Simulation summary

* 3C-silicon carbide, Zn substitutional on C (Zn_C), charge state +4, off-site Zn (interstitial–vacancy-like), free-carrier scattering neglected, defect concentration 1×10²⁰ cm⁻³: HSE06 (partly with r2SCAN force constants) + T-matrix and Boltzmann transport (remark: the same calculation in r2SCAN missed its lab check on dopants that give free carriers; from a small supercell, whose images affect the defect strongly) average defect scattering rate of 2 THz phonons from mass contrast alone 0.27 ns⁻¹, average defect scattering rate of 3 THz phonons from mass contrast alone 1.7 ns⁻¹, average defect scattering rate of 4 THz phonons from mass contrast alone 7.8 ns⁻¹, average defect scattering rate of 6 THz phonons from mass contrast alone 120 ns⁻¹, average defect scattering rate of 8 THz phonons from mass contrast alone 120 ns⁻¹, average defect scattering rate of 12 THz phonons from mass contrast alone 53 ns⁻¹
* corundum-type gallium(III) oxide, As substitutional on Ga (As_Ga), neutral point defects, number density 1·10²⁰ cm⁻³: r2SCAN + T-matrix and Boltzmann transport (remark: this method missed its lab check) average defect scattering rate of 1.5 THz phonons from mass contrast alone 0.0014 ns⁻¹, average defect scattering rate of 2 THz phonons from mass contrast alone 0.0051 ns⁻¹, average defect scattering rate of 3 THz phonons from mass contrast alone 0.040 ns⁻¹, average defect scattering rate of 4 THz phonons from mass contrast alone 0.30 ns⁻¹, average defect scattering rate of 6 THz phonons from mass contrast alone 0.51 ns⁻¹, average defect scattering rate of 8 THz phonons from mass contrast alone 0.67 ns⁻¹
* ZnInGaO4 (R3m), Sb on In's site, ordered model, charge +2, no free-carrier scattering, 1e20 defects/cm³: PBEsol (partly with r2SCAN force constants) + T-matrix and Boltzmann transport (remark: the same calculation in r2SCAN missed its lab check on dopants that give free carriers; the real, disordered material conducts heat much less well) average defect scattering rate of 0.5 THz phonons from mass contrast alone 6.1e-05 ns⁻¹, average defect scattering rate of 1 THz phonons from mass contrast alone 0.00099 ns⁻¹, average defect scattering rate of 1.5 THz phonons from mass contrast alone 0.0062 ns⁻¹, average defect scattering rate of 2 THz phonons from mass contrast alone 0.023 ns⁻¹, average defect scattering rate of 3 THz phonons from mass contrast alone 0.59 ns⁻¹, average defect scattering rate of 4 THz phonons from mass contrast alone 0.48 ns⁻¹
* alpha-aluminum oxide (R-3c), Mn substitutional on Al (Mn_Al), defect conc. 1E20/cm3, q = -1, 5 unpaired e⁻, excl. free-carrier scattering: HSE06 (partly with r2SCAN force constants) + T-matrix and Boltzmann transport (remark: the same calculation in r2SCAN missed its lab check on dopants that give free carriers; leaves out scattering by the defect's spin or reorientation) average defect scattering rate of 2 THz phonons from mass contrast alone 0.087 ns⁻¹, average defect scattering rate of 3 THz phonons from mass contrast alone 0.54 ns⁻¹, average defect scattering rate of 4 THz phonons from mass contrast alone 2.3 ns⁻¹, average defect scattering rate of 6 THz phonons from mass contrast alone 39 ns⁻¹, average defect scattering rate of 8 THz phonons from mass contrast alone 69 ns⁻¹, average defect scattering rate of 12 THz phonons from mass contrast alone 32 ns⁻¹
* zincite (zinc oxide), Sn substitutional on Zn (Sn_Zn), charge state +2, free-carrier scattering neglected, defect concentration 1 × 10²⁰ cm⁻³: r2SCAN + T-matrix and Boltzmann transport (remark: this method missed its lab check on dopants that give free carriers; the change in the bonds probably reaches beyond the atoms calculated) average defect scattering rate of 1.5 THz phonons from mass contrast alone 0.93 ns⁻¹, average defect scattering rate of 2 THz phonons from mass contrast alone 5.0 ns⁻¹, average defect scattering rate of 3 THz phonons from mass contrast alone 22 ns⁻¹, average defect scattering rate of 4 THz phonons from mass contrast alone 16 ns⁻¹